Calculated properties

- Ba₂Cu₅F₁₄ (#15): r2SCAN meta-GGA elastic modulus c11 92.1 GPa, elastic modulus c12 60.9 GPa, elastic modulus c13 30.0 GPa, elastic modulus c22 118 GPa, elastic modulus c23 50.0 GPa, elastic modulus c33 87.8 GPa